DFT results

Crystal  System  Functional  Remark  Result
bare copper(100)  reaction Ru(EtCp)2 → C14H17Ru* + H* (by C-H scission; Ru(EtCp)2 = bis(ethylcyclopentadienyl)ruthenium) at a full inhibitor layer of butanethiol (bound by BuSH → C4H9S* + ½ H2; 5.9 per nm²), less one molecule per cell,, 1.01 nm² cell, gas at 10 Pa  transition-state theory on rev-vdW-DF2//r2SCAN+rVV10  not checked against measurements; a higher saddle may lie on the way; the reference layer relaxed to a lower form; with estimated vibrations  log10 of the reactive sticking coefficient at 250 °C -22.3
dried a-SiO2 with strained, exposed Si sites and 1.4 free OH/nm²  reaction Ru(tmm)(CO)3 → Ru(tmm)(CO)2* + CO (Ru(tmm)(CO)3 = tricarbonyl(trimethylenemethane)ruthenium) at a full inhibitor layer of butanethiol (bound by BuSH → C4H9S* + H*; 0.7 per nm²), 1.45 nm² cell  r2SCAN+rVV10  not checked against measurements; one patch of a glass that a learned potential made; the slab has a lower form  ΔE_rxn (separated reactants → adsorbed products) 0.83 eV; reaction energy from the separated reactants to the separated products 1.06 eV
TiN(111):NH (one NH in each N site of the next layer to grow)  reaction N-H* + MoF6 → N-MoF5* + HF, 0.93 nm² cell  rev-vdW-DF2//r2SCAN+rVV10  r2SCAN+rVV10 missed its lab check on barriers; crowded by its periodic images; the adsorbed molecule is an ion  reaction barrier from the adsorbed state 1.75 eV
distorted bare cubic TaN(100) surface  reaction Hf(OiPr)4 → Hf(OiPr)3* + OiPr* (Hf(OiPr)4 = tetraisopropoxohafnium), 1.54 nm² cell  rev-vdW-DF2//r2SCAN+rVV10  r2SCAN+rVV10 missed its lab check on barriers; a structure isn't fully relaxed; its electronic state is in doubt; the ideal slab's distortion is peculiar to this cell  reaction barrier from the adsorbed state 1.83 eV; energy of the transition state with respect to the separated reactants -2.25 eV
bare tungsten(110)  reaction C9H13O3Si* + H2O → SiPh(OMe)3 + OH* at a full inhibitor layer of trimethoxy(phenyl)silane (bound by SiPh(OMe)3 → SiC9H13O3* + ½ H2; 1.3 per nm²), 1.48 nm² cell  optB88-vdW//r2SCAN+rVV10  r2SCAN+rVV10 missed its lab check on layers' densities and losses; a higher saddle may lie on the way; crowded by its periodic images; includes a rearrangement of the surface; some of the layer's molecules broke further as it was packed  reaction barrier from the adsorbed state 0.91 eV
non-crystalline HfO2 with 6.7 surface OH groups per square nanometer  reaction C3H3N2* + H* → imidazole at a full inhibitor layer of imidazole (bound by imidazole + OH* → C3H3N2* + H2O; 3.3 per nm²), 1.19 nm² cell  r2SCAN+rVV10  one patch of a glass that a learned potential made  Bader net atomic charge of the reacting Hf at the saddle point 2.69 e; Bader net atomic charge of the reacting O at the saddle point -1.32 e; Bader net atomic charge of the reacting H at the saddle point 0.59 e
amorphous Al2O3 with 7.2 OH per nm²  reaction C8H11O2Si* + H* → C6H6 + C2H6O2Si* at a full inhibitor layer of trimethoxy(phenyl)silane (bound by SiPh(OMe)3 + H* → SiC8H11O2* + CH4O; 1.8 per nm²), 1.11 nm² cell  HSE06-D3(BJ)//r2SCAN+rVV10  r2SCAN+rVV10 missed its lab check on layers' densities and losses; one patch of a glass that a learned potential made; the gaseous product is hardly bound there; the slab has a lower form  heat of reaction at the DFT energy level (ΔE), to adsorbed products 1.58 eV
bare Cu(111) vs. the (0001) face of β-Si3N4 with 6.0 OH and 6.0 NH per nm²  initial uptake of (cyclopentadienyl)trimethoxohafnium with no inhibitor, precursor at 10 Pa  transition-state theory on r2SCAN+rVV10 (no better than guessing on published processes)  this method missed its lab check on sticking probabilities; first steps on ideal surfaces, not a film's selectivity; the slab has a lower form; this approach missed its lab check on selectivity  orders of magnitude in uptake-rate ratio, Cu(111) over hydroxylated Si3N4, at 150 °C -1.2
bare ruthenium(0001)  reaction RuO4 → RuO3* + O* at a full inhibitor layer of butyltrihydroxysilane (bound by Si(nBu)(OH)3 → SiC4H11O3* + ½ H2; 5.1 per nm²), 1.57 nm² cell  rev-vdW-DF2//r2SCAN+rVV10  not checked against measurements; other bonds change too  ΔE_rxn (separated reactants → adsorbed products) -3.57 eV
bare molybdenum(110)  reaction MoF6 → MoF4* + F* + F* at a full inhibitor layer of bis(dimethylamino)dimethylsilane (bound by SiMe2(NMe2)2 → SiC6H17N2* + ½ H2; 2.0 per nm²), less one molecule per cell,, 1.54 nm² cell, gas at 10 Pa  transition-state theory on rev-vdW-DF2//r2SCAN+rVV10  not checked against measurements; an upper limit; with estimated vibrations  log10 of the site-normalised net rate (s⁻¹) at 250 °C, parallel reactions not considered 4.2; log10 of the site-normalised net rate (s⁻¹) at 400 °C, parallel reactions not considered 4.1; log10 of the site-normalised net rate (s⁻¹) at 550 °C, parallel reactions not considered 4.1
bare TiC(100)  reaction Hf(NMe2)4 → C8H23HfN4* + H* (by C-H scission; Hf(NMe2)4 = tetrakis(dimethylamido)hafnium) at a full inhibitor layer of butanethiol (bound by BuSH → C4H9S* + H*; 2.5 per nm²), less one molecule per cell,, 1.21 nm² cell, gas at 10 Pa  transition-state theory on r2SCAN+rVV10  not checked against measurements; crowded by its periodic images; the product can fall back, so it assumes a further step that takes 1 s; with estimated vibrations  log10 of the site-normalised net rate (s⁻¹) at 150 °C, parallel reactions not considered -26.3; log10 of the site-normalised net rate (s⁻¹) at 250 °C, parallel reactions not considered -21.3; log10 of the site-normalised net rate (s⁻¹) at 350 °C, parallel reactions not considered -19.5
amorphous MoO3 with 4.1 OH per nm² (a model of molybdenum's native oxide)  reaction [C2H5O]* + HfCl4 → Cl* + [C2H5O]HfCl3 at a full inhibitor layer of ethanol (bound by EtOH + OH* → C2H5O* + H2O; 3.4 per nm²), 1.46 nm² cell  ωB97M-V//r2SCAN+rVV10  not checked against measurements; from a constrained structure, not a true saddle; its electronic state is in doubt; one patch of a glass that a learned potential made  reaction barrier from the adsorbed state 0.87 eV
amorphous WO3 with 4.1 OH per nm² (a model of tungsten's native oxide)  HfCl4 adsorbed on a full inhibitor layer of trimethoxy(propyl)silane (bound by Si(nPr)(OMe)3 + H* → SiC5H13O2* + CH4O; 2.0 per nm²), 1.46 nm² cell, gas at 10 Pa  transition-state theory on HSE06-D3(BJ)//r2SCAN+rVV10  not checked against measurements; one patch of a glass that a learned potential made; with estimated vibrations  common logarithm of the fraction of sites occupied by the intact molecule at equilibrium at 250 °C, disregarding reactions -4.9
bare Co(0001)  bis(ethylcyclopentadienyl)ruthenium adsorbed on a full inhibitor layer of acetic acid (bound by AcOH → C2H3O2* + ½ H2; 6.8 per nm²), less one molecule per cell,, 1.47 nm² cell, gas at 10 Pa  transition-state theory on optB88-vdW//r2SCAN+rVV10  not checked against measurements; with estimated vibrations  common logarithm of the fraction of sites occupied by the intact molecule at equilibrium at 250 °C, disregarding reactions -7.3
(3 OH + 1 H2O) per 4 top Ga atoms on GaN(0001)  reaction O-H* + Ru(tmm)(CO)3 → O-Ru(CO)3(tmm·H)* (Ru(tmm)(CO)3 = tricarbonyl(trimethylenemethane)ruthenium), 1.05 nm² cell  ωB97M-V//r2SCAN+rVV10  r2SCAN+rVV10 missed its lab check on barriers; other bonds change too; the polar slab has an unscreened field; the slab has a lower form  reaction barrier from the adsorbed state 1.28 eV; energy of the transition state with respect to the separated reactants 0.75 eV
wurtzite-structure (B4) CoO(0001) with 5.7 bridging OH per nm², standing in for the native oxide of cobalt  reaction O-H* + SiMe2(NMe2)2 → O-SiMe2(NMe2)* + HNMe2 (SiMe2(NMe2)2 = bis(dimethylamino)dimethylsilane), 1.40 nm² cell  rev-vdW-DF2//r2SCAN+rVV10  r2SCAN+rVV10 missed its lab check on barriers; a lower path may exist; includes a rearrangement of the surface; this method nearly closes the oxide's gap  reaction barrier from the adsorbed state 0.77 eV
hydroxylated monoclinic ZrO2(-111), with 4.5 bridging OH per nm², carrying the product of O-H* + MoOCl4 → O-MoOCl3* + HCl  reaction MoOCl3* + H2 → MoHCl3(OH)*, 1.33 nm² cell, gas at 10 Pa  transition-state theory on HSE06-D3(BJ)//r2SCAN+rVV10  not checked against measurements; with estimated vibrations  log10(k/s⁻¹) from the adsorbed state at 250 °C -6.5
amorphous Si3N4 with 4.3 NH2 and 4.3 NH per nm²  reaction N-H* + MoCp2H2 → N-MoH2(C5H5)* + CpH (MoCp2H2 = bis(cyclopentadienyl)dihydridomolybdenum) at a full inhibitor layer of acetic acid (bound by AcOH + NH2* → C2H3O2* + NH3; 4.3 per nm²), less one molecule per cell,, 1.16 nm² cell, gas at 10 Pa  transition-state theory on rev-vdW-DF2//r2SCAN+rVV10  not checked against measurements; its edge-sharing tetrahedra may be unusually reactive; one patch of a glass that a learned potential made; the slab has a lower form; with estimated vibrations  log10(k/s⁻¹) from the adsorbed state at 250 °C -20.8
disordered RuO2 on Ru(0001) with an OH density of 3.8 nm⁻² (ruthenium native-oxide model)  reaction [C4H11O3P]* + Ru(tmm)(CO)3 → [C4H11O3P]Ru(tmm)(CO)2* + CO (Ru(tmm)(CO)3 = tricarbonyl(trimethylenemethane)ruthenium) at a full inhibitor layer of butylphosphonic acid (bound by BuPO3H2 + OH* → PC4H10O3* + H2O; 3.8 per nm²), less one molecule per cell,, 1.57 nm² cell, gas at 10 Pa  transition-state theory on optB88-vdW//r2SCAN+rVV10  not checked against measurements; an unconfirmed saddle; its electronic state is in doubt; one patch of a glass that a learned potential made; the reference layer relaxed to a lower form; with estimated vibrations  Arrhenius activation energy for reaction from the adsorbed state (250 °C) 1.69 eV; log10(k/s⁻¹) from the adsorbed state at 250 °C -3.8; log10 of the backward rate constant (s⁻¹) at 250 °C 9.5; log10 of the reactive sticking coefficient at 250 °C -15.0
H-passivated Ge(100)-2×1 with each dimer atom bonded to one H  reaction Ge-H* + RuO4 → Ge-(RuO4·H)*, 1.28 nm² cell, gas at 10 Pa  transition-state theory on optB88-vdW//r2SCAN+rVV10  r2SCAN+rVV10 missed its lab check on sticking probabilities; a lower path may exist; an electron probably moves on adsorption; the path was followed in a higher electronic state  log10 of the site-normalised net rate (s⁻¹) at 150 °C, parallel reactions not considered 4.3; log10 of the site-normalised net rate (s⁻¹) at 250 °C, parallel reactions not considered 4.2; log10 of the site-normalised net rate (s⁻¹) at 350 °C, parallel reactions not considered 4.1; log10 of the site-normalised net rate (s⁻¹) at 450 °C, parallel reactions not considered 3.6
pristine C54-TiSi2(001)  reaction C2H5O* → C2H4O + H* at a full inhibitor layer of ethanol (bound by EtOH → C2H5O* + H*; 5.1 per nm²), 1.57 nm² cell  optB88-vdW//r2SCAN+rVV10  r2SCAN+rVV10 missed its lab check on layers' densities and losses; a lower path may exist; the slab has a lower form  activation energy 1.71 eV; largest local barrier along the path, from an on-path minimum 1.74 eV